AlTi$_2$C (R$\bar{3}$m), neutral point defect Ti$_\text{Al}$, supercell size: 28 atoms, reference: pure elements
functional: DFT-PBEsol
E$_f$: 1.1 eV

GaIn$_7$As$_5$Sb$_3$ (Pm), neutral point defect V$_\text{In}$ (site 7 of 7), supercell size: 32 atoms, reference: pure elements
functional: DFT-HSE06
remark: doubtful: it includes the strain energy of another functional's geometry
E$_f$: 3.0 eV

Y3WO7 (C2221), neutral Y-on-W antisite, 44-atom cell, from the pure elements
functional: MS-B86bl
remark: doubtful: it includes the strain energy of another functional's geometry
E$_f$: -5.6 eV

AuRh$_4$Ti$_3$ (R$\bar{3}$m), neutral point defect V$_\text{Au}$, supercell size: 32 atoms, reference: pure elements
functional: DFT-r2SCAN
E$_f$: 1.5 eV

zinc oxide (ZnO) (P3m1), neutral point defect V$_\text{O}$ (site 1 of 6), 36-site supercell, μ_O at the O-rich limit
functional: MACE-MPA-0 (machine-learned potential)
E$_f$: 4.3 eV

Rh$_6$Sc$_2$B (Fm$\bar{3}$m), neutral point defect V$_\text{Sc}$, supercell size: 36 atoms, reference: pure elements
functional: MACE-MPA-0 (machine-learned potential)
E$_f$: 5.4 eV

Mo$_2$TiWS$_8$ (Pmm2), neutral point defect V$_\text{Mo}$ (site 1 of 2), supercell size: 24 atoms, reference: pure elements
functional: PET-OMat-S (machine-learned potential)
remark: doubtful: it includes the strain energy of another functional's geometry
E$_f$: 6.4 eV

Cd$_5$Mg$_3$S$_8$ (R3m), neutral point defect V$_\text{Mg}$ (site 2 of 3), supercell size: 48 atoms, reference: pure elements
functional: DFT-r2SCAN
E$_f$: 6.5 eV

Pt4Pd4Bi (I4/mmm), neutral Pd vacancy, 27-atom cell, from the pure elements
functional: PET-OMAD-S (machine-learned potential)
E$_f$: 1.0 eV

Mg6GaSn (P4/mmm), neutral Ga-on-Mg antisite (next to 8 Mg and 4 Sn), 32-atom cell, from the pure elements
functional: vdW-DF3-opt1
E$_f$: 0.1 eV

Ni$_4$ZrP$_2$ (P4$_2$/mnm), neutral point defect V$_\text{Zr}$, supercell size: 28 atoms, reference: pure elements
functional: DFT (LDA)
remark: doubtful: it includes the strain energy of another functional's geometry
E$_f$: 4.2 eV

Au$_4$RhBa$_8$ (R$\bar{3}$m), neutral point defect Rh$_\text{Au}$ (site 1 of 2), supercell size: 26 atoms, reference: pure elements
functional: rev-vdW-DF2
remark: doubtful: it includes the strain energy of another functional's geometry
E$_f$: 2.5 eV

BiSnCuCo (P3m1), neutral point defect V$_\text{Bi}$, supercell size: 36 atoms, reference: pure elements
functional: r2SCAN+SOC
remark: doubtful: it includes the strain energy of another functional's geometry
E$_f$: 2.1 eV

MgHg4Te5 (Cm), neutral Mg interstitial, 30-atom cell, from the pure elements
functional: DFT-HSE06
remark: doubtful: it includes the strain energy of another functional's geometry
E$_f$: 1.0 eV

Pd7BiAs2 (Fmmm), neutral Pd vacancy (10-fold site), 30-atom cell, from the pure elements
functional: DFT-r2SCAN
E$_f$: 0.8 eV

ScPt2Zn (I4/mmm), neutral Zn-on-Sc antisite, 32-atom cell, from the pure elements
functional: DFT-HSE06
remark: doubtful: it includes the strain energy of another functional's geometry
E$_f$: 1.8 eV

ZnSn$_7$O$_8$ (Amm2), neutral point defect V$_\text{Sn}$ (site 1 of 5), supercell size: 32 atoms, reference: pure elements
functional: DFT (LDA)
remark: doubtful: it includes the strain energy of another functional's geometry
E$_f$: 2.2 eV

CsB$_3$H$_3$ (Fm$\bar{3}$m), neutral point defect V$_\text{H}$, supercell size: 28 atoms, reference: pure elements
functional: r2SCAN+D3(BJ)
remark: doubtful: it includes the strain energy of another functional's geometry
E$_f$: 2.2 eV

Ga$_3$In$_4$Sb$_7$ (R3), neutral point defect V$_\text{Ga}$, supercell size: 28 atoms, reference: pure elements
functional: MACE-MPA-0+D3(BJ) (machine-learned potential)
E$_f$: 1.2 eV

IrMnBaAs$_2$ (I$\bar{4}$m2), neutral point defect Mn$_\text{Ir}$, supercell size: 25 atoms, reference: pure elements
functional: PET-OMat-S (machine-learned potential)
remark: not the ground state
E$_f$: 0.3 eV

InSb$_2$O$_4$Br (P4/mmm), neutral point defect Sb$_\text{In}$, supercell size: 32 atoms, reference: pure elements
functional: TM
remark: doubtful: it includes the strain energy of another functional's geometry
E$_f$: 1.8 eV

SnSi$_9$ (I$\bar{4}$), neutral point defect Sn$_\text{i}$, 30-site supercell, μ_Sn at the Sn-rich limit
functional: rVV10
remark: doubtful: it includes the strain energy of another functional's geometry
E$_f$: 4.9 eV

Sc3AlN2 (P63/mmc), neutral N vacancy, 48-atom cell, from the pure elements
functional: DFT-r2SCAN
E$_f$: 5.0 eV

RhFeNb$_6$ (Pm$\bar{3}$), neutral point defect Fe$_\text{Rh}$, supercell size: 32 atoms, reference: pure elements
functional: PET-OMat-S (machine-learned potential)
E$_f$: 1.2 eV

Al$_3$P$_2$As (P3m1), neutral point defect H$_\text{i}$, supercell size: 24 atoms, reference: pure elements
functional: DFT-r2SCAN
E$_f$: 2.2 eV

AsSeCl (C2/m), neutral point defect Cl$_\text{Se}$, supercell size: 36 atoms, reference: pure elements
functional: rVV10
E$_f$: 0.1 eV

MnTlSbI$_6$ (P312), neutral point defect H$_\text{i}$, supercell size: 27 atoms, reference: pure elements
functional: optB88-vdW
remark: doubtful: it includes the strain energy of another functional's geometry
E$_f$: 0.9 eV

Mo$_8$W (I4/mmm), neutral point defect W$_\text{Mo}$ (next to 8 Mo), 27-site supercell, μ_W at the W-rich limit
functional: DFT-r2SCAN
E$_f$: 0.0 eV

AgRhTe$_4$ (P2/m), neutral point defect V$_\text{Te}$ (3-fold site), supercell size: 24 atoms, reference: pure elements
functional: MACE-MPA-0 (machine-learned potential)
E$_f$: 1.1 eV

Ba2ZnGa4Ge3 (P-4m2), neutral Ga vacancy (site 2 of 3), 30-atom cell, from the pure elements
functional: r2SCAN+SOC
E$_f$: 0.1 eV

Al$_2$Fe$_5$Si (Fmmm), neutral point defect Si$_\text{Fe}$ (14-fold site), supercell size: 32 atoms, reference: pure elements
functional: DFT (LDA)
remark: doubtful: it includes the strain energy of another functional's geometry
E$_f$: 1.4 eV

Zn$_2$Hg$_3$Se$_5$ (Cm), neutral point defect V$_\text{Zn}$ (site 1 of 2), supercell size: 30 atoms, reference: pure elements
functional: DFT-r2SCAN
remark: doubtful
E$_f$: 3.0 eV